DFT results

crystal & case & theory & remark & initial-state P 2p binding-energy shift from the perfect crystal (one atom 4.1 Å from the defect's centre) [eV] & initial-state P 2p binding-energy shift from the perfect crystal (one atom 4.3 Å from the defect's centre) [eV] & initial-state In 3d binding-energy shift from the perfect crystal (one atom 4.6 Å from the defect's centre) [eV] & initial-state In 3d binding-energy shift from the perfect crystal (mean over 3 atoms 5.5 Å from the defect's centre) [eV] \\
\hline
InP & Mg–P complex (MgIn–PIn), defect charge of +1 & DFT (r2SCAN) & such values missed their lab check, which had only other elements; one k-point can split like atoms by about 0.3 eV & 1.13 & -0.30 & 0.44 & 0.46 \\